AlBCO (P3m1), sheet, 5 layers by rev-vdW-DF2 -> cleavage energy 0.47 J/m²
ThWB<sub>4</sub> (Cmmm), substitutional Fe impurity at the W site, 1 in 4 by r2SCAN -> substitution energy 0.45 eV
CoFe (Pm-3m), (110) facet, 8.0 Å film by PBEsol -> net magnetic moment 2.22 μB per atom
Sr<sub>4</sub>MgZnN<sub>4</sub> (Cmmm), (100) facet, 8.1 Å film by r2SCAN -> mean distance to the nearest neighbour 2.164 Å, distance between the film's outermost nuclei 5.941 Å, shortest distance between two atoms 1.843 Å
monoclinic gallium oxide, (100) facet, 18.2 Å film by HSE06@PBE -> calculated band gap 3.66 eV [expt.: bulk Ga2O3 (β, C2/m): optical gap = 4.7 eV (single crystal, (100) face, UV transmission)]
B33 HfNi, (001) facet, 6.0 Å film by SevenNet-l3i5 (machine-learned potential) -> surface energy 1.49 J/m²
HfSnS<sub>2</sub>Se<sub>2</sub>, substitutional Sb impurity at the Sn site in a sheet, 25% Sb by r2SCAN -> work function 5.94 eV
rock salt titanium nitride (Fm-3m), substitutional As impurity at the N site, 1 in 16 by PBEsol -> substitution energy 5.95 eV